DFT results

A nickel substitutional on palladium (Ni_Pd) (site 3 of 4) in keithconnite (Pd₂₀Te₇) (site fraction 1/20) was studied in BEEF-vdW (remark: doubtful: it includes the strain energy of another functional's geometry), where its energy of substitution equals 0.66 eV. A (110) thin film of intermetallic IrRh₄ (film thickness ~8 Å, {210}-oriented with respect to the parent cubic axes, Pt in place of the outermost Rh) was studied in mBEEF, where its DOS near E_F (about ±0.2 eV) equals 1.270 states/eV per atom. tetragonal intermetallic Rh₃Pd (100) (space group I4/mmm, tetragonal) (5.7 Å thick) was studied in TASK, where its DOS near E_F (about ±0.2 eV) equals 1.592 states/eV per atom. An antimony substitutional on tellurium (Sb_Te) in monoclinic Se₂Te (space group C2, monoclinic) (site fraction 1/8) was studied in rVV10, where its energy of substitution equals -0.23 eV. A neutral missing aluminum atom (v_Al) (site 1 of 3) in tetragonal intermetallic Y₂RhAl₈ (space group P4/mmm, tetragonal) (33-atom supercell, referenced to the pure elements) was studied in DFT-r2SCAN, where its E_form equals 1.41 eV. monoclinic lithium niobium oxide (Li₂NbO₃) (space group C2/m, monoclinic) was studied in r2SCAN+D3(BJ)-ATM, where its formation energy from the elements equals -2.58 eV/atom. Within DFT (LDA), a (100) thin film of intermetallic BaMgIn₃ (thickness ~7 Å, Ga replacing the outermost In atoms) is found to have a DOS near E_F (about ±0.2 eV) of 0.598 states/eV per atom. Within HSEsol, the (001) face of tetragonal magnesium copper phosphide (MgCu₄P₂) (space group P4₂/mnm, tetragonal) (5.6 Å thick) is found to have a DOS near E_F (about ±0.2 eV) of 0.192 states/eV per atom. Within DFT-HSE06, trigonal intermetallic RhPd₂In₆ (11-20) (space group P-3m1, trigonal) (6.7 Å thick) is found to have a computed band gap E_g of 0.00 eV. Within MACE-MPA-0 (machine-learned potential), Co4CuAgSn8 (space group C2/m) is found to have a G_VRH of 37.19 GPa, an E_VRH of 97.54 GPa, a highest zone-center phonon frequency of the computed cell of 208.7 cm⁻¹, a mixing enthalpy with respect to R-3m Co₂CuSn₄ and R-3m Co₂AgSn₄ of 7.783 meV atom⁻¹, a Poisson's ratio ν_H in the Hill approximation of 0.311 and a longitudinal acoustic velocity (polycrystalline average) of 4.057 km/s. Within DFT-HSE06, orthorhombic intermetallic ScTaCo₂Bi₂ (100) (space group Pmn2₁, orthorhombic) (8.6 Å thick) is found to have an electron affinity (EA) of 3.71 eV. Within HISS, the (100) face of orthorhombic titanium vanadium oxide (TiVO₄) (space group Pmma, orthorhombic) (7.6 Å thick) (remark: doubtful) is found to have an electron affinity (EA) of 6.10 eV. tetragonal intermetallic MgTiRhPt (space group P-42m, tetragonal) was studied in DFT-HSE06 (remark: doubtful), where its DOS near E_F (about ±0.4 eV) equals 0.447 states/eV per atom. tetragonal intermetallic Ti₃Pt₅ (110) (space group P4/mmm, tetragonal) (7.0 Å thick) was studied in MEAM (force field), where its surface formation energy equals 2.24 J/m². Within DFT-HSE06, a lead substitutional on silicon (Pb_Si) (3-fold site) in monoclinic scandium iron silicide (Sc₂FeSi₂) (space group C2/m, monoclinic) (site fraction 1/12) is found to have a DOS near E_F (about ±0.4 eV) of 0.375 states/eV per atom. Within DFT-HSE06, a neutral native titanium interstitial (Tiᵢ) in orthorhombic calcium lead titanium oxide (CaPbTi₂O₆) (space group Amm2, orthorhombic) (40 atoms/cell) is found to have a computed max. energy gap near E_F of 2.005 eV, a computed ε(lowest unoccupied) − ε(highest occupied) of 0.092 eV and a largest single-site spin moment (m_max) of 0.863 Bohr magnetons.